formula; symmetry; case; theory; remark; result
solid Sr(C12H26O6)(hfac)2 (C12H26O6 has SMILES COCCOCCOCCOCCOCCOC); -; molecular crystal, C2/c symmetry, primitive-cell Z = 4, hypothetical structure with the Ba analogue as template; rev-vdW-DF2; -; "ρ 1.714 g cm⁻³; lattice parameter along the unique axis 13.969 Å"
amorphous In-Ga oxide (In:Ga = 2:1); -; "Ga atom (bonded to 6 O; to 5 O without the defect; 2.58 Å from the defect) at an O vacancy holding two H (charge +2; as one H on metal and a hydroxyl; the missing O was bonded to 2 In and 1 Ga; nearest metals Ga at 1.9 Å, In at 2.2 Å, In at 2.2 Å, In at 3.4 Å and In at 3.7 Å)"; r2SCAN meta-GGA; "not checked against measurements; a learned potential made the glass; without the cell's charged background, about 0.2 eV higher per unit of positive charge; with the core hole its sign may differ"; "Ga 1s binding energy shift in the initial-state approximation, relative to the Ga mean in the pristine film 0.25 eV; initial-state Ga 1s core-level binding energy shift relative to the same atom in the defect-free structure 0.38 eV"
hafnium oxide; Pca2₁, No. 29; Hᵢ–Al_{Hf} center, charge -1, spin 1/2, about C1 symmetry, nucleus: Hf with 7 O at 2.04 to 2.26 Å, 3.22 Å from the atom with the most spin; HSE06 hybrid DFT; "hardly checked against measurements for such a metal; this charge is never the stable one; the electron may be partly the host's own; the orbital term is left out, and may be large; the isotropic part lacks core polarization"; "isotropic hyperfine coupling constant of ¹⁷⁷Hf 0.47 MHz; ¹⁷⁷Hf anisotropic hyperfine parameter b (A∥ = a + 2b) 8.07 MHz"
theta-alumina; -; N_{O}–N_{O} center, ground-state structure at each charge state q; HSE06 hybrid DFT; "the pair may not be bound; not checked against measurements"; "minimum principal component of the elastic dipole tensor, charge state -2, Fermi level at the valence band maximum (positive for expansion) 7.6 eV; intermediate principal value of the elastic dipole tensor (positive = expansive) for charge state -2, Fermi level at the VBM 10.1 eV; maximum eigenvalue of the elastic dipole tensor P_ij for q = -2 and E_F = E_VBM (positive = expansive) 11.4 eV"